Simulation summary

pristine (10-10)-oriented slab of wurtzite-phase ZnO, surface Zn atom (bonded to 3 O, and to O of the adsorbate; 0.1 Å above the adsorbate-free surface's top heavy atom) beside intact adsorbed HCOOH, adsorption density 0.75 nm⁻²
functional: PBEsol ΔSCF on r²SCAN+rVV10 geometries
remark: its calibration, in a metal, may not carry over; at best metastable, as a reacted form is lower
E<sub>B</sub>(Zn 2p3/2) (adsorbate-free surface E<sub>vac</sub> = 0, calibrated to one experimental line): 1026.17 eV